{"formula": "(100) TiNb3Hf2C6 surface", "sg": "C2/m", "case": "film thickness 9.5 Å", "xc": "vdW-DF-C09", "remark": "doubtful", "N(E) within ~0.2 eV of EF [states/eV per atom]": 0.442}
{"formula": "(11-20) Hf4SbAs2P surface", "sg": "P-6m2", "case": "film thickness 9.4 Å", "xc": "vdW-DF3-opt1", "N(E) within ~0.2 eV of EF [states/eV per atom]": 0.564}
{"formula": "Ti3AlO", "sg": "Cmcm", "case": "(110) surface, 8.7 Å film", "xc": "WC", "N(E) within ~0.2 eV of EF [states/eV per atom]": 1.000}
{"formula": "(10-11) In3Ti3Sc surface", "sg": "P63/m", "case": "film thickness 7.8 Å", "xc": "PBEsol", "N(E) within ~0.2 eV of EF [states/eV per atom]": 1.146}
{"formula": "(100) Cu2RhTi surface", "sg": "I4/mmm", "case": "film thickness 5.3 Å", "xc": "PBEsol", "N(E) within ~0.2 eV of EF [states/eV per atom]": 0.786}
{"formula": "(001) rock salt chromium mononitride surface", "sg": "Fm-3m", "case": "film thickness 6.1 Å", "xc": "LDA", "remark": "not the ground state", "N(E) within ~0.2 eV of EF [states/eV per atom]": 1.189, "spin polarization near the Fermi level [%]": 67.64, "largest on-site spin moment [μB]": 2.390}
{"formula": "CoGe2 (cobalt digermanide)", "case": "(100) slab, film thickness ~7 Å", "xc": "LDA", "N(E) within ~0.2 eV of EF [states/eV per atom]": 0.570}
{"formula": "AlGa3Co4", "sg": "P4/mmm", "xc": "PBEsol", "N(E) within ~0.2 eV of EF [states/eV per atom]": 0.655, "Hill-averaged shear modulus GH [GPa]": 88.48, "Young's modulus (Voigt–Reuss–Hill average) [GPa]": 231.3, "C11 [GPa]": 263.7, "C12 [GPa]": 170.6, "C13 [GPa]": 164.7}
{"formula": "V3C2", "sg": "Cmcm", "xc": "vdW-DF3-opt1", "N(E) within ~0.2 eV of EF [states/eV per atom]": 0.486}
{"formula": "HoCo2Si2", "sg": "I4/mmm", "case": "(100) surface, 5.7 Å film", "xc": "PBEsol", "N(E) within ~0.2 eV of EF [states/eV per atom]": 1.473, "spin polarization near the Fermi level [%]": -50.87, "largest on-site spin moment [μB]": 3.694}
{"formula": "(111) AuSr6Ba2 surface", "sg": "Fm-3m", "case": "film thickness 14.1 Å", "xc": "r2SCAN", "remark": "doubtful", "N(E) within ~0.2 eV of EF [states/eV per atom]": 1.249}
{"formula": "SrMgPd2", "sg": "R-3m", "case": "(11-20) surface, 6.8 Å film", "xc": "HSE06", "N(E) within ~0.2 eV of EF [states/eV per atom]": 0.381}
{"formula": "(0001) Cu2IrMg4 surface", "sg": "R-3m", "case": "film thickness 7.0 Å", "xc": "TASK", "N(E) within ~0.2 eV of EF [states/eV per atom]": 0.570}
{"formula": "InNiY2", "case": "(110) slab, thickness ≈ 7 Å, indices referred to the ordered cell, Ga substituted for the outermost In", "xc": "rMS-RPBEl", "N(E) within ~0.2 eV of EF [states/eV per atom]": 0.751}
{"formula": "(100) Mo4W5 surface", "sg": "C2/m", "case": "film thickness 9.4 Å", "xc": "PBEsol", "N(E) within ~0.2 eV of EF [states/eV per atom]": 1.051}
{"formula": "InSrP", "case": "(100) slab, around 7 Å in thickness, indices relative to the ordered structure's axes", "xc": "PBEsol", "remark": "doubtful", "N(E) within ~0.2 eV of EF [states/eV per atom]": 0.399}